- Ba<sub>3</sub>Sn<sub>2</sub>TiO<sub>9</sub> (P4/mmm, tetragonal): MACE-MPA-0 (machine-learned potential) formation energy -2.62 eV/atom
- Sr<sub>2</sub>PVO<sub>6</sub> (P4/mmm, tetragonal): DFT (PBEsol) density of states within about 0.2 eV of the Fermi level 0.204 states/eV per atom, spin polarisation near the Fermi level 47.18 %, largest spin moment on one atom 1.260 μB
- SrTiO3 (Amm2): HSEsol computed smallest direct gap 3.728 eV; vs experimental value: SrTiO3 (cubic perovskite, Pm-3m): smallest direct gap 3.75 eV (Γ-Γ)
- Al<sub>4</sub>PAs<sub>2</sub>Sb (Pm, monoclinic): PET-MAD-S 1.6 (machine-learned potential) shear modulus (Hill average) 36.87 GPa, Young's modulus (Hill average) 92.92 GPa, Poisson's ratio (Hill average) 0.260, Vickers hardness (empirical estimate) 5.567 GPa, longitudinal speed of sound in a polycrystal 5.644 km/s, transverse speed of sound in a polycrystal 3.213 km/s
- ordered Sn<sub>0.25</sub>Ge<sub>0.75</sub>O<sub>2</sub> (Cmmm, orthorhombic), -3% [001] uniaxial strain: PBE0@PBE computed band gap 3.63 eV
- ordered Cs<sub>0.25</sub>Rb<sub>0.75</sub>Au (P4/mmm, tetragonal), ordered P4/mmm structure with 50% unlike-atom pairs: r2SCAN meta-GGA volume 35.7 Å³/atom
- CrTaTe₄ (P2/m, No. 10): rev-vdW-DF2 density of states within about 0.2 eV of the Fermi level 0.408 states/eV per atom, spin polarisation near the Fermi level -5.87 %, largest spin moment on one atom 2.668 μB
- Sn<sub>3</sub>SeTe<sub>2</sub> (P-3m1, trigonal), -2.25% equibiaxial strain in (0001): DFT (PBE) energy relative to the unstrained cell 7.563 meV/atom, mean in-plane stress, positive in tension -1.749 GPa